Calculated properties

Crystal; Case; Method; Remark; Core-level V 2p3/2 binding-energy shift (relative to V bonded to 4 O in gaseous VO(OiPr)3) [eV]
α-cristobalite SiO2 (101) with silanol number αOH = 4.9 nm⁻² (single silanols); "V atom (in C6H16O4V; bonded to 4 O, and to O of the surface) of the adsorbed product of the step O-VO(OiPr)2* + H2O → O-V(OH)2(OiPr)2* (earlier: VO(OiPr)3 binds at O-H and loses OiPr as iPrOH), coverage 0.61 per nm²"; HSE06 ΔSCF on r2SCAN+rVV10 geometries; "not checked against measurements; the product may have lower forms; less sure, as electrons probably drifted into a level that the hole pulls down; less sure for a transition metal in a compound"; 1.39